Computed values

| crystal | case | functional | remark | result |
|---|---|---|---|---|
| NbF4 adsorbed on Si-terminated NbSi2(10-12) | - | optB88-vdW//rev-vdW-DF2 | the same calculation in rev-vdW-DF2 missed its lab check; some starts fell apart, so it may be short-lived | adsorption energy (negative if bound) -2.20 eV; formation energy (against Nb(s), HF(g) and H2(g)) -5.24 eV |
| adsorption structure of ZrCl4 on bare, non-hydroxylated β-Si3N4(0001) | molecular adsorbate, areal density 0.67 nm⁻² | rev-vdW-DF2//r2SCAN+rVV10 | not checked against measurements; the surface is metastable, as it has a lower form | adsorption energy (negative if bound) -5.32 eV |